Computed values

P42/nmc tetragonal Hf0.5Zr0.5O2:(Y,F), Y on 3.12% of cation sites, F on 1.56% of anion sites, fully relaxed Zr16Hf15YO63F supercell, one special quasi-random structure
functional: r2SCAN+rVV10
effective coordination number (ECN) of Y: 7.5
mean bond length at Y sites: 2.276 angstrom
effective coordination number (ECN) of Hf: 6.5
mean bond length at Hf sites: 2.138 angstrom
effective coordination number (ECN) of Zr: 6.7
mean bond length at Zr sites: 2.154 angstrom